DFT results

RhNi (space group P4/mmm) by LDA => D(E) averaged from about 0.2 eV below to about 0.2 eV above EF 1.550 states/eV per atom, mean Fermi velocity ⟨vF⟩ 3.289 10⁵ m/s
InGaNSb (space group R3m) by HISS (remark: doubtful: this method may have relaxed the cell to another structure than the given one) => D(E) averaged from about 0.2 eV below to about 0.2 eV above EF 0.191 states/eV per atom
ScZrRuRh (space group P4mm) by r2SCAN+rVV10 (remark: doubtful) => D(E) averaged from about 0.2 eV below to about 0.2 eV above EF 0.332 states/eV per atom, mean Fermi velocity ⟨vF⟩ 3.329 10⁵ m/s, free-carrier plasma energy in the c direction 2.999 eV
TaFeRh2 (space group P4/mmm) by HSE06 => D(E) averaged from about 0.2 eV below to about 0.2 eV above EF 0.228 states/eV per atom, spin polarization near the Fermi level -59.76 %, maximum local spin moment 3.251 μB
S (space group P42/mnm) by r2SCAN+D3(BJ) => D(E) averaged from about 0.2 eV below to about 0.2 eV above EF 0.510 states/eV per atom, mean Fermi velocity ⟨vF⟩ 5.450 10⁵ m/s
NbAu2 (space group I4/mmm) by r2SCAN+SOC => D(E) averaged from about 0.2 eV below to about 0.2 eV above EF 0.582 states/eV per atom
FeMnO3 (space group R-3) by LDA => D(E) averaged from about 0.2 eV below to about 0.2 eV above EF 0.403 states/eV per atom, spin polarization near the Fermi level -99.19 %, maximum local spin moment 3.353 μB
Zr2TaRh (space group P4/mmm) by MS1 => D(E) averaged from about 0.2 eV below to about 0.2 eV above EF 0.890 states/eV per atom, mean Fermi velocity ⟨vF⟩ 3.848 10⁵ m/s
famatinite Cu3SbS4 by AM05 => D(E) averaged from about 0.2 eV below to about 0.2 eV above EF 0.258 states/eV per atom
Ta3TiW2C3 (space group P3m1) by PBEsol => D(E) averaged from about 0.2 eV below to about 0.2 eV above EF 0.493 states/eV per atom
ScZr2Mg (space group I-4m2) by r2SCAN => D(E) averaged from about 0.2 eV below to about 0.2 eV above EF 1.229 states/eV per atom, mean Fermi velocity ⟨vF⟩ 2.481 10⁵ m/s, isotropically averaged Drude plasma energy 3.216 eV, basal-plane Drude plasma energy ħω_p 3.209 eV, free-carrier plasma energy in the c direction 3.228 eV, ρ0λ averaged over transport directions 13.09 10⁻¹⁶ Ω m²
Zr4O2SbS (space group P-6m2), in the Zr4C2SbS lattice by PBEsol => D(E) averaged from about 0.2 eV below to about 0.2 eV above EF 0.678 states/eV per atom
γ-SrRh2As2 by OFR2 => D(E) averaged from about 0.2 eV below to about 0.2 eV above EF 0.623 states/eV per atom
ZrRuAl (space group P-62m) by AM05 => D(E) averaged from about 0.2 eV below to about 0.2 eV above EF 0.748 states/eV per atom
CuSi (space group Immm) by GAM => D(E) averaged from about 0.2 eV below to about 0.2 eV above EF 0.256 states/eV per atom, mean Fermi velocity ⟨vF⟩ 8.189 10⁵ m/s
Ni3In2Te2 (space group R-3m) by AM05 => D(E) averaged from about 0.2 eV below to about 0.2 eV above EF 0.526 states/eV per atom
ordered PbGe0.25Sn0.75 (space group P-43m) by HSE06 => D(E) averaged from about 0.2 eV below to about 0.2 eV above EF 0.118 states/eV per atom
ordered TaAl1.5In0.5 (space group Fmmm) by HSE06 => D(E) averaged from about 0.2 eV below to about 0.2 eV above EF 0.435 states/eV per atom, Hill-averaged shear modulus GH 45.56 GPa, E_Hill 118.9 GPa, Poisson's ratio νH in the Hill approximation 0.305, longitudinal wave velocity of the polycrystalline aggregate 4.822 km s⁻¹, polycrystalline transverse sound velocity 2.554 km s⁻¹
B19 MoRh (space group Pmma), +4.5% shear strain between [100] and [001] by PBEsol => D(E) averaged from about 0.2 eV below to about 0.2 eV above EF 0.744 states/eV per atom, mean Fermi velocity ⟨vF⟩ 5.006 10⁵ m/s, total energy per atom referenced to zero strain 12.03 meV atom⁻¹, σ_shear 5.995 GPa
Er2BiTe (space group R-3m), on the lattice of Y2BiTe by PBEsol+SOC => D(E) averaged from about 0.2 eV below to about 0.2 eV above EF 3.767 states/eV per atom, maximum local spin moment 2.297 μB, highest atom-resolved orbital moment mL in absolute value 3.629 μB
HfV2S4Se2 (space group P-3m1) by r2SCAN+D3(BJ) => D(E) averaged from about 0.2 eV below to about 0.2 eV above EF 0.345 states/eV per atom, spin polarization near the Fermi level 85.28 %, maximum local spin moment 1.268 μB
TiNiCuAl (space group F-43m), +1% biaxial strain parallel to (001) by r2SCAN => D(E) averaged from about 0.2 eV below to about 0.2 eV above EF 0.485 states/eV per atom, mean Fermi velocity ⟨vF⟩ 3.254 10⁵ m/s, total energy per atom referenced to zero strain 1.441 meV atom⁻¹, average in-plane stress (tensile positive) 1.753 GPa
dicobalt silicide (space group Fm-3m), in the Ir2Si lattice by PBEsol => D(E) averaged from about 0.2 eV below to about 0.2 eV above EF 1.597 states/eV per atom, mean Fermi velocity ⟨vF⟩ 2.325 10⁵ m/s, spin polarization near the Fermi level -76.03 %, maximum local spin moment 0.699 μB
Ba4ZnIn (space group P4/mmm), in the Sr4ZnIn lattice by MS0 => D(E) averaged from about 0.2 eV below to about 0.2 eV above EF 0.731 states/eV per atom